DFT results

1. tetragonal CMgScZr2 (P4/mmm, No. 123): LDA density of states within about 0.4 eV of the Fermi energy 0.762 states/eV per atom
2. triclinic Ba8Ga2Zn (P-1, No. 2): optPBE-vdW density of states within about 0.4 eV of the Fermi energy 1.090 states/eV per atom
3. tetragonal CrHfPt6 (P4/mmm, No. 123): r²SCAN density of states within about 0.4 eV of the Fermi energy 0.814 states/eV per atom, degree of spin polarisation around E_F 43.76 %, maximum spin magnetic moment on a single atom 3.381 μ_B
4. tetragonal Co2Fe (P4/mmm, No. 123): BEEF-vdW density of states within about 0.4 eV of the Fermi energy 1.014 states/eV per atom, degree of spin polarisation around E_F -72.50 %, maximum spin magnetic moment on a single atom 2.723 μ_B
5. tetragonal ordered Ta0.75Nb0.25Ru (P4/mmm, No. 123): WC density of states within about 0.4 eV of the Fermi energy 0.836 states/eV per atom
6. Ba3Ga2 (P4/mbm), neutral H interstitial, 40-atom cell: HSE06 density of states within about 0.4 eV of the Fermi energy 0.891 states/eV per atom
7. MgRu2Al3 (P4/mmm), Pb substituting for Mg, 1 in 9: optB88-vdW density of states within about 0.4 eV of the Fermi energy 0.266 states/eV per atom
8. tetragonal Co2NiPt (P4/mmm, No. 123), neutral point defect Co_Ni, 32-atom supercell: PBEsol density of states within about 0.4 eV of the Fermi energy 1.151 states/eV per atom, degree of spin polarisation around E_F -57.86 %, total spin moment per cell 37.93 μ_B, maximum spin magnetic moment on a single atom 1.802 μ_B
9. tetragonal SnTa2 (I4/mmm, No. 139): EV93 density of states within about 0.4 eV of the Fermi energy 0.483 states/eV per atom
10. HfPdSn (P63mc): PBEsol density of states within about 0.4 eV of the Fermi energy 0.261 states/eV per atom
11. rhombohedral AgAl4Ge2Y (R-3m, No. 166): PBEsol density of states within about 0.4 eV of the Fermi energy 0.242 states/eV per atom
12. W3MoGe2Si6 (Pm), neutral Si vacancy (next to 1 Mo, 5 Si and 4 W), 24-atom cell: rev-vdW-DF2 density of states within about 0.4 eV of the Fermi energy 0.371 states/eV per atom
13. monoclinic Au2Bi2InSb (Cm, No. 8): PBEsol density of states within about 0.4 eV of the Fermi energy 0.396 states/eV per atom, G_H 9.70 GPa, Young's modulus (Voigt–Reuss–Hill average) 27.92 GPa, Poisson's ratio (Voigt–Reuss–Hill average) 0.439, aggregate compressional wave velocity V_P 2.841 km/s, transverse elastic wave velocity in the polycrystal 0.939 km/s
14. trigonal ordered Ga3.5Al0.5N3As (P3m1, No. 156), point defect Zn_Ga (site 4 of 7), substituted fraction x = 1/21: PBEsol density of states within about 0.4 eV of the Fermi energy 0.125 states/eV per atom
15. orthorhombic NY3Zn (Pnma, No. 62): PBEsol (remark: doubtful: the average over energy may be far from the value at the Fermi level itself, and can even change the other way) density of states within about 0.4 eV of the Fermi energy 0.416 states/eV per atom
16. orthorhombic HfNiRuZn (Pmmm, No. 47): r2SCAN+rVV10 density of states within about 0.4 eV of the Fermi energy 0.245 states/eV per atom